Calculated properties

formula & space group & theory & remark & highest optical phonon frequency at Γ [cm⁻¹] \\
\hline
trigonal Y$_3$AsBi$_2$ & P$\bar{3}$m1, no. 164 & MACE-MPA-0 (machine-learned potential) & without LO-TO splitting & 166 \\